Calculated properties

With PBEsol, we obtain for Cs₃NbPo₄ [#217] a volume of 48.3 Å³/atom.
Calculations on Ge_Si in diiron silicide [#164] (site fraction 1/12) with BEEF-vdW (remark: doubtful: it includes the strain energy of another functional's geometry) yield a substitution energy of 1.09 eV.
With PBEsol+D3(BJ), we obtain for the (10-10) surface of Be3ZnCd2Se3Te3 [P31m] (18.3 Å film) an electron affinity of 3.79 eV.
Calculations on the (100) surface of Cs₂RuO₂Cl₄ [#139] (3.6 Å thick) with HISS+SOC yield a computed smallest direct gap of 4.088 eV.
Calculations on the (10-10) surface of ZnRhF₆ [#148] (5.8 Å thick) with r²SCAN yield an electron affinity of 7.94 eV.
Calculations on the (010) surface of Pb₂SnSSe₂ [#44] (12.0 Å thick) with vdW-DF yield an electron affinity of 3.10 eV.
Calculations on NaLiMgCoF₆ [#146] with MACE-MPA-0 (machine-learned potential) yield an elastic Debye temperature of 481.0 K.
Calculations on the (10-10) surface of NiCu₅ [#164] (4.3 Å thick) with r2SCAN+rVV10 yield a density of states within about 0.2 eV of the Fermi level of 0.552 states/eV per atom, a spin polarisation near the Fermi level of -38.51 % and a largest spin moment on one atom of 0.648 μB.
Calculations on Hf_Zr (16-fold site) in Zr₄CuN₂ [#11] (site fraction 1/16) with HISS yield a density of states within about 0.4 eV of the Fermi level of 0.297 states/eV per atom.
With PBEsol+DMFT, we obtain for Al_Zn in MnZnGa₂ [#123] (site fraction 1/8) a largest lasting moment of a d shell in the paramagnet of 2.870 μB and a largest instantaneous moment of a d shell of 3.161 μB.
With LDA, we obtain for the (11-20) surface of La₂RhPtP₂ [#187] (8.3 Å thick) (remark: doubtful: it includes the strain energy of another functional's geometry) a surface energy of 1.55 J/m2.
Calculations on a two-dimensional crystal of Ge₂PtSe₂Te₂ [#12] (layer count 2) with rVV10 yield an ionization potential of 5.35 eV.